{"formula": "Ca2MgO3", "sg": "P-3m1, no. 164", "case": "phosphorus incorporated on the oxygen sublattice (next to 3 Ca and 3 Mg), substituted fraction x = 1/12", "xc": "r2SCAN+rVV10", "substitution energy [eV]": 7.72}
{"formula": "Pb7Se5Te2", "sg": "C2/m, no. 12", "case": "gallium incorporated on the lead sublattice (site 1 of 4), substituted fraction x = 1/21", "xc": "DFT-LDA", "remark": "doubtful: it includes the strain energy of another functional's geometry", "substitution energy [eV]": 0.85}
{"formula": "Hg2Zn4S3Se3", "sg": "P1, no. 1", "case": "phosphorus incorporated on the sulfur sublattice (site 2 of 3), substituted fraction x = 1/6", "xc": "DFT (r2SCAN)", "substitution energy [eV]": 1.84}
{"formula": "Zr3RuZn2", "sg": "P-3m1", "case": "Hg substituting for Zn, 1 in 12", "xc": "DFT (r2SCAN)", "substitution energy [eV]": 0.55}
{"formula": "In4Al2N3P3", "sg": "Cm", "case": "S substituting for P (next to 2 Al and 2 In), 1 in 9", "xc": "SevenNet-l3i5 (machine-learned potential)", "substitution energy [eV]": -1.34}
{"formula": "Hf3Zr4TaN8", "sg": "R-3m, no. 166", "case": "lead incorporated on the zirconium sublattice (site 1 of 2), substituted fraction x = 1/8", "xc": "OFR2", "remark": "doubtful: it includes the strain energy of another functional's geometry", "substitution energy [eV]": 6.20}
{"formula": "Nb3WSi2C6", "sg": "P3m1, no. 156", "case": "molybdenum incorporated on the niobium sublattice (site 1 of 3), substituted fraction x = 1/9", "xc": "DFT (PBEsol)", "substitution energy [eV]": 0.71}
{"formula": "Mg2Zn5Te7", "sg": "Imm2, no. 44", "case": "copper incorporated on the zinc sublattice (site 2 of 3), substituted fraction x = 1/10", "xc": "hybrid DFT (HSE06)", "remark": "doubtful: it includes the strain energy of another functional's geometry", "substitution energy [eV]": 1.62}